Computed values

HfO2: monoclinic HfO2 with 2 F and 1 Ti added, and 1 Hf and 1 O removed, structure 616f63 by PBEsol → energy relative to the initial configuration -0.28 eV
Si: silicon with 2 O and 1 S added, and 1 Si removed, in charge state +2, structure bd18d5 by DFT-r2SCAN → energy relative to the initial configuration -0.74 eV